thermal ALD of Pt on Pt(111) using PtF$_{6}$ and N$_{2}$H$_{4}$, doses: 10 Pa for 2 s then 100 Pa for 10 s, with 5 s purges; a mean-field microkinetic model on r2SCAN+rVV10//rev-vdW-DF2 (worse than guessing on published processes) (remark: this model missed its lab check; self-limited growth; the outcome rests on a by-product's vapour pressure, which is very unsure); net per-cycle Pt growth at 200 °C 3.1 atoms/nm²